Within DD-r²SCAN, C on the O site (C_O) in periclase (MgO) (net spin moment: 1 μB for charge -1, 0 μB for charge -2) (remark: from an extrapolated curve; such values missed their lab check) is found to have a Franck–Condon energy E_FC in final charge state -1, from the ground-state geometry of initial charge state -2 of 1.20 eV and a Huang–Rhys factor in charge state -1, starting from the geometry of charge state -2 of 17.
Within rev-vdW-DF2, the N₂ adsorption complex on clean Ni(111) (associative (non-dissociative) adsorption at 1.20 nm⁻²) is found to have a shortest bond from adsorbate N to surface Ni of 1.80 angstrom.
the formation of SiCl* and Br* from adsorbed SiBrCl on (010)-oriented ScSi with Sc/Si surface termination (Miller indices for c < a < b) was studied in harmonic transition-state theory on optB88-vdW//rev-vdW-DF2 (remark: the same calculation in rev-vdW-DF2 missed its lab check on barriers; the saddle is mainly another motion than the bond's breaking), where its log₁₀ of the forward rate constant k_f (s⁻¹) at 200 °C equals 12.2, its log₁₀ of the forward rate constant k_f (s⁻¹) at 300 °C equals 12.2 and its log₁₀ of the forward rate constant k_f (s⁻¹) at 400 °C equals 12.2.
Within binary-encounter-Bethe (BEB) theory on G0W0 levels//ωB97X-D3(BJ), gaseous GaCl(OH2) (name: aquachlorogallium) (remark: this method missed its lab check) is found to have a σ_max (total electron-impact ionization) of 9.59 Å².
the product complex of the gas-phase ligand exchange WO(CH3)3F + Al(CH3)3 → WO(CH3)4 + Al(CH3)2F (singlet) was studied in PBE0-D3(BJ)//ωB97X-D3(BJ) (remark: not checked against measurements), where its enthalpy relative to the separated reactants at 298 K equals -123.1 kJ mol⁻¹.
Within HSE06-D3(BJ) on r²SCAN+rVV10 geometries, a bilayer of WSiGeN4 (N-Si-N-W-N-Ge-N from the bottom) on MoSi2N4 sliding from AbBcBbA BaAcAaB to AbBcBbA CbBaBbC stacking (stacking listed bottom to top, anions in uppercase, layers strained to a common in-plane lattice constant) (remark: not checked against measurements) is found to have a change in the potential step ΔV = V(vacuum above) − V(vacuum below) of 0.6 mV and a 2D switchable OOP polarization (half the absolute change in dipole moment per area) of 0.003 pC/m.
Within r²SCAN+rVV10, the reaction La-O-H* + InMe3 → La-O-InMe2* + CH4 (next cycle's ligand exchange; following O-H* + LaCp3 → O-La(C5H5)2* + CpH and then O-La(C5H5)2* + H2O → O-La(C5H5)(OH)* + CpH and then O-La(C5H5)(OH)* + H2O → O-La(OH)2* + CpH; the grafted La is bonded to two O and two OH of the surface) on α-cristobalite SiO₂(101) with a single-silanol density of 4.9 nm⁻² (lateral cell size 1.63 nm²) (remark: the reference surface relaxed to a lower form; the starting fragment isn't quite the equation's) is found to have a vacuum-referenced highest occupied level of the reacted slab once any volatile product has desorbed of -6.63 eV, a vacuum-referenced LUMO level of the slab after the step and desorption of any gaseous product of -1.46 eV and an outward dipole of the supercell after the reaction and removal of any gaseous by-product, minus that of the pre-reaction surface of -0.12 e Å.
a single Pt adatom on Ru(0001) with both in-plane lattice constants reduced by 1.5% was studied in RPBE (remark: the same calculation in r2SCAN+rVV10 missed its lab check on metal adatoms), where its adsorption energy referenced to the isolated gas-phase atom (negative if bound) equals -4.585 eV.